a-InZnO (In:Zn = 5:1), O atom (bonded to 3 In and 1 Zn; 3.93 Å from the defect) at interstitial H (charge -1; as a hydroxyl; nearest metals Zn at 2.5 Å, In at 2.6 Å, In at 2.6 Å, In at 2.7 Å and In at 3.1 Å) / HSE06 on r2SCAN geometries (remark: such values missed their lab check; a learned potential made the glass; it may ionize in a larger cell; metals trap two of the electrons, and in HSE06 such forms are almost never as stable as charge +1; includes a lasting rearrangement of the glass) / ¹⁷O C_Q -2.04 MHz
a-GaZnO (Ga:Zn = 1:5), O atom (bonded to 1 Ga and 2 Zn; 2.91 Å from the defect) at an O vacancy (charge +2; the missing O was bonded to 1 Ga and 2 Zn; nearest metals Ga at 1.8 Å, Zn at 2.1 Å, Zn at 2.5 Å, Zn at 3.2 Å and Zn at 3.6 Å) / r²SCAN (remark: such values missed their lab check; a learned potential made the glass) / ¹⁷O C_Q 4.47 MHz / EFG asymmetry parameter η 0.38
a-InGaO (In:Ga = 1:2), O atom (bonded to 2 Ga; 3.29 Å from the defect) at an O vacancy holding two H (charge 0; as two H on metals; the missing O was bonded to 2 In and 1 Ga; nearest metals Ga at 1.9 Å, Ga at 2.7 Å, In at 2.9 Å, Ga at 3.2 Å and In at 3.3 Å) / HSE06 on r2SCAN geometries (remark: such values missed their lab check; a learned potential made the glass; the sign means little, as η is near 1) / ¹⁷O C_Q 5.41 MHz
In-Ga-Zn oxide (amorphous, 4:1:1 metal atomic ratio), O atom (bonded to 4 In; 3.15 Å from the defect) at interstitial H (charge -1; as a hydroxyl; nearest metals Zn at 2.3 Å, In at 2.6 Å, In at 2.6 Å, Zn at 2.9 Å and In at 3.0 Å) / r²SCAN (remark: such values missed their lab check; a learned potential made the glass; it may ionize in a larger cell; metals trap two of the electrons, and in HSE06 such forms are almost never as stable as charge +1) / ¹⁷O C_Q -2.39 MHz / EFG asymmetry parameter η 0.83
a-InGaO (In:Ga = 3:1), O atom (bonded to 3 In at 2.03 to 2.08 Å), melt-quench model no. 8, without defects / LAK on r2SCAN geometries (remark: such values missed their lab check; a learned potential made the glass) / ¹⁷O C_Q 5.90 MHz
amorphous Ga-Zn oxide (Ga:Zn = 2:1), O atom (neighbours Ga at 1.82 Å (which has 4 O), Ga at 1.86 Å (4 O), Zn at 1.96 Å (4 O); 3.9 Å from the defect) at an O vacancy with one H 2.3 Å away (charge -1; as H on metal; the missing O was bonded to 2 Ga and 1 Zn; the metals nearest to the vacant site are Zn at 1.2 Å, Ga at 1.7 Å, Ga at 2.5 Å, Ga at 3.0 Å and Ga at 3.1 Å) / r²SCAN (remark: such values missed their lab check; a learned potential made the glass; metals trap two of the electrons) / ¹⁷O C_Q 3.97 MHz / EFG asymmetry parameter η 0.42
In-Ga-Zn oxide (amorphous, 4:2:3 metal atomic ratio), O atom (bonded to 3 In and 1 Zn; 3.66 Å from the defect) at an O vacancy holding one H (charge -1; as H on metal; the missing O was bonded to 2 In and 1 Ga; nearest metals In at 1.8 Å, In at 1.8 Å, Ga at 2.1 Å, In at 3.1 Å and Ga at 3.2 Å) / HSE06 on r2SCAN geometries (remark: such values missed their lab check; a learned potential made the glass; it may ionize in a larger cell; metals trap two of the electrons, and in HSE06 such forms are almost never as stable as charge +1; the sign means little, as η is near 1) / ¹⁷O C_Q -3.25 MHz
a-InGaO (In:Ga = 1:5), O atom (bonded to 3 Ga; 3.13 Å from the defect) at an O vacancy (charge 0; the missing O was bonded to 3 Ga; nearest metals Ga at 1.5 Å, Ga at 2.0 Å, Ga at 2.1 Å, In at 3.5 Å and Ga at 3.7 Å) / LAK on r2SCAN geometries (remark: such values missed their lab check; a learned potential made the glass) / ¹⁷O C_Q 5.13 MHz